crystal & system & method & remark & result \\
\hline
aluminum nitride & Ca$_{Al}$–V$_{N}$, charge -1, spin 1/2, about C1 symmetry, nucleus: N with 4 Al at 1.88 Å, 1.88 Å from the atom with the most spin & r2SCAN on HSE06 geometries & - & ¹⁴N nuclear quadrupole coupling constant -0.13 MHz; atomic spin population (Voronoi partitioning) 0.037 electrons \\
amorphous oxide with a metal composition of In:Ga:Zn = 10:1:1 & O atom (bonded to 4 In; 2.90 Å from the defect) at interstitial H (charge -1; as a hydroxyl; nearest metals In at 2.6 Å, In at 2.6 Å, In at 2.7 Å, In at 2.8 Å and In at 3.1 Å) & r2SCAN meta-GGA & not checked against measurements; a learned potential made the glass; it may ionize in a larger cell; metals trap two of the electrons, and in HSE06 such forms are almost never as stable as charge +1; without the cell's charged background, about 0.2 eV higher per unit of positive charge; with the core hole its sign may differ & initial-state oxygen 1s core-electron binding energy minus its mean value in the film without defects 0.62 eV; initial-state ΔBE(O 1s) vs. the same atom without the defect 0.33 eV \\